Simulation summary

Crystal; Method; Result
Mo(C2H5)F_ads on molybdenum (110); rev-vdW-DF2; "adsorbate C–C bond length 1.53 angstrom; adsorbate Mo–F bond length 2.04 angstrom"
WO(C2H4)F3_ads on tungsten (110); rev-vdW-DF2; "adsorbate C–C bond length 1.52 angstrom; adsorbate C–H bond length 1.15 angstrom; maximum W–F bond distance in the adsorbate 2.18 angstrom; adsorbate W–O bond length 1.84 angstrom"